Computed values

Compound & Space group & Case & Theory & Remark & Energy relative to the P63mc (form 1) structure [meV/atom] \\
\hline
SiC & #187 & - & PET-OMAD-S (machine-learned potential) & - & 1298 \\
4H-ZnS & - & P63mc (form 2) before relaxation & DFT-PBE & - & 0.66 \\
HgS & P63/mmc & - & DFT-PBE & doubtful: it includes the strain energy of another functional's geometry & 252.5 \\
hexagonal ZnTe & #186 & initially wurtzite & SevenNet-l3i5 (machine-learned potential) & - & 7.96 \\